Q: What does LDA give for CuRh5Al9 in R3 (at 6 GPa)?
A: The electronic DOS in a window of about ±0.4 eV centered on the Fermi energy is 0.421 states/eV per atom.

Q: What does r²SCAN give for HfZrTiNi₄As₃P in Pm, monoclinic (+2% (001) biaxial strain) (remark: doubtful: the average over energy may be far from the value at the Fermi level itself, and can even change the other way)?
A: The electronic DOS in a window of about ±0.4 eV centered on the Fermi energy is 0.380 states/eV per atom.

Task: estimate the r²SCAN result for Ni₂Au₃CuSn₆ in P-31c, trigonal (P = 8 GPa).
Answer: electronic DOS in a window of about ±0.4 eV centered on the Fermi energy 0.342 states/eV per atom

Q: What does r²SCAN give for YNi₄B in P6/mmm, hexagonal (P = 5 GPa)?
A: The electronic DOS in a window of about ±0.4 eV centered on the Fermi energy is 0.534 states/eV per atom.

Q: What does r²SCAN give for Ta₁₆AlGa in C2/m, monoclinic (P = 5 GPa)?
A: The electronic DOS in a window of about ±0.4 eV centered on the Fermi energy is 0.896 states/eV per atom.

Q: What does PBEsol give for WAlO₄ in Immm, orthorhombic?
A: The electronic DOS in a window of about ±0.4 eV centered on the Fermi energy is 0.347 states/eV per atom.

Task: estimate the MS-PBEl result for La₆Bi₃PSe₂ in C2/m, monoclinic.
Answer: electronic DOS in a window of about ±0.4 eV centered on the Fermi energy 0.370 states/eV per atom

Q: What does PBEsol give for RhNiCu₂Al₄ in Amm2, orthorhombic?
A: The electronic DOS in a window of about ±0.4 eV centered on the Fermi energy is 0.302 states/eV per atom.

Task: estimate the HSE06 result for FeCo₃Ni₃ in P6₃/m, hexagonal (under biaxial strain of -3.6% in the (0001) plane, other dimensions fixed).
Answer: electronic DOS in a window of about ±0.4 eV centered on the Fermi energy 0.273 states/eV per atom, spin polarisation in the vicinity of the Fermi level -28.04 % and maximum spin magnetic moment on a single atom 3.148 Bohr magnetons

Q: What does LDA give for MnNi in P4/mmm, tetragonal (cell parameters taken from MnPd)?
A: The electronic DOS in a window of about ±0.4 eV centered on the Fermi energy is 0.949 states/eV per atom and the maximum spin magnetic moment on a single atom is 3.566 Bohr magnetons.

Task: estimate the r2SCAN+D3(BJ) result for HfZr₅Se₆ in P-62m, hexagonal.
Answer: electronic DOS in a window of about ±0.4 eV centered on the Fermi energy 0.396 states/eV per atom

Task: estimate the PBEsol+SOC result for PuIn₃ in P4/mmm, tetragonal (remark: not the ground state).
Answer: electronic DOS in a window of about ±0.4 eV centered on the Fermi energy 1.605 states/eV per atom, maximum spin magnetic moment on a single atom 4.790 Bohr magnetons and largest orbital moment magnitude on any atom 2.731 Bohr magnetons